Calculated properties

HSE06 predicts that RbMo3S3 in P6_3/m, #176 has a theoretical maximum gap around the Fermi energy of 0.236 eV and a theoretical HOMO-LUMO gap of 0.236 eV.
GAM predicts that Sb_Se in MgCdSe2 in P-4m2, #115 (1/16 substitution) has a theoretical maximum gap around the Fermi energy of 0.634 eV and a theoretical HOMO-LUMO gap of 0.017 eV.
rVV10 predicts that a neutral I-on-S antisite (site 1 of 2) in ZrS2I2 in C2/m (30-atom cell) (remark: doubtful) has a theoretical maximum gap around the Fermi energy of 0.587 eV.
Experiment gives MgTe (P63mc) a band gap of 3.49 eV (β, wurtzite, direct). PBEsol gives wurtzite magnesium telluride in P6_3mc, #186 a theoretical maximum gap around the Fermi energy of 2.385 eV and a theoretical HOMO-LUMO gap of 2.385 eV.